PBE0 gives Sn5Pb3S2Se2Te4 (I4mm) (remark: doubtful: it includes the strain energy of another functional's geometry) an energy of mixing from Pb4SSeTe2 and Sn4SSeTe2 in the P4mm structure of -3.434 meV/atom.